Computed values

cubic Ti6ZnGa (space group No. 200); HSE; DOS within ~0.4 eV of EF: 0.727 states/eV per atom
monoclinic Pt3PdTe8 (space group No. 12), P substitutional on Te (PTe) (site 1 of 3), substitution level 1/24; r²SCAN; DOS within ~0.4 eV of EF: 0.351 states/eV per atom
tetragonal CaZn4Si3 (space group No. 123); GGA-PBEsol; DOS within ~0.4 eV of EF: 0.206 states/eV per atom
orthorhombic UAu2Al2 (space group No. 67), neutral antisite Au on the U sublattice (AuU), 30-atom supercell; MS1 (remark: not the ground state); DOS within ~0.4 eV of EF: 0.783 states/eV per atom; degree of spin polarisation around EF: 41.58 %; cell spin magnetic moment: 14.03 μ_B; largest atomic spin magnetic moment: 2.544 μ_B
trigonal ordered Hf0.5Zr0.5Se1.5Te0.5 (space group No. 164), As substitutional on Se (AsSe) (site 1 of 3), substitution level 1/18; r²SCAN+D3(BJ); DOS within ~0.4 eV of EF: 0.188 states/eV per atom
orthorhombic Ag3SeF2 (space group No. 71), neutral interstitial He (He_i), 30-atom supercell; GGA-PBEsol; DOS within ~0.4 eV of EF: 0.227 states/eV per atom
HfZrNb3MoN6 (space group Amm2); GGA-PBEsol; DOS within ~0.4 eV of EF: 0.361 states/eV per atom; highest zone-center phonon frequency of the computed cell: 652.3 cm^-1; energy of mixing ΔE_mix (reference states: Hf2Nb3MoN6 and Zr2Nb3MoN6, both in space group Amm2): 1.468 meV atom⁻¹
trigonal Y3IrRhPtZn3 (space group No. 143), neutral Y monovacancy (VY), 27-atom supercell; r²SCAN; DOS within ~0.4 eV of EF: 0.444 states/eV per atom